Simulation summary

With transition-state theory on rev-vdW-DF2//r2SCAN+rVV10 (no better than guessing on published processes), we obtain for the initial uptake of tetrakis(ethylmethylamido)hafnium with no inhibitor on clean Pt(111) vs. amorphous SiO₂ with 4.1 OH/nm² (precursor partial pressure 10 Pa) (remark: this method missed its lab check on sticking probabilities; first steps on ideal surfaces, not a film's selectivity; one patch of a glass that a learned potential made; the slab has a lower form; this approach missed its lab check on selectivity; uptake on Pt(111) may be too high; uptake on SiO2 may be too high) a log10 of the uptake rate on Pt(111) over that on SiO2 (150 °C) of 0.0, a log10 of the uptake rate on Pt(111) over that on SiO2 (250 °C) of 0.0 and a log10 of the uptake rate on Pt(111) over that on SiO2 (350 °C) of 0.0.